Q: What does r2SCAN+U+rVV10 give for BrFV [C2/m]?
A: The field gradient Vzz (Br) is -6.09 ×10²¹ V/m², the field gradient's asymmetry (Br) is 0.78, the quadrupole coupling size (Br) is 45.5 MHz, the highest NQR line (Br) is 24.9 MHz, the field gradient Vzz (F) is -5.94 ×10²¹ V/m² and the field gradient's asymmetry (F) is 0.33.

Q: What does r2SCAN shifted to the HSE06 gap give for CsF5PdZn [Imma]?
A: The refractive index at 589 nm (along a) is 1.61, the refractive index at 589 nm (along b) is 1.66 and the refractive index at 589 nm (along c) is 1.66.